Computed values

Within PET-OMat-S (machine-learned potential), mercury zinc telluride (HgZnTe2) (space group #115) is found to have a mean atomic volume of 33.1 Å^3/atom.
the Co-Ni-Al compound CoNiAl2 (space group #4) (-3% uniaxial strain along [100]) was studied in r²SCAN, where its mean atomic volume equals 11.7 Å^3/atom.
Within Stillinger-Weber (force field), CdSSeZn (space group #156) (-1% biaxial strain in the (0001) plane) is found to have a mean atomic volume of 23.3 Å^3/atom.
CSi5 (space group #157) was studied in PET-OMat-S (machine-learned potential), where its mean atomic volume equals 16.5 Å^3/atom.
FeSbS2Te2 (space group P-6m2) was studied in rev-vdW-DF2, where its mean atomic volume equals 22.3 Å^3/atom.
lithium silver fluoride (Li4AgF5) (space group #12) (-0.75% biaxial strain in the (001) plane) was studied in PET-MAD-S 1.6+D3(BJ) (machine-learned potential), where its mean atomic volume equals 9.4 Å^3/atom.
Within PET-OMat-S (machine-learned potential), ClMn2P (space group #166) (at 6 GPa) is found to have a mean atomic volume of 14.1 Å^3/atom.
Y2ScTaO7 (space group Cmmm) was studied in PBE, where its mean atomic volume equals 13.3 Å^3/atom.